Simulation summary

Crystal & Space group & Theory & Vibrational Helmholtz free energy at 50 K [meV/atom] & Vibrational Helmholtz free energy at 100 K [meV/atom] & Vibrational Helmholtz free energy at 200 K [meV/atom] & Vibrational Helmholtz free energy at 298 K [meV/atom] & Vibrational Helmholtz free energy at 600 K [meV/atom] & Vibrational Helmholtz free energy at 1000 K [meV/atom] \\
\hline
manganese indium aluminum telluride MnInAlTe$_{4}$ & I$\bar{4}$ & r2SCAN+rVV10 & 24 & 17 & -10 & -48 & -209 & -481 \\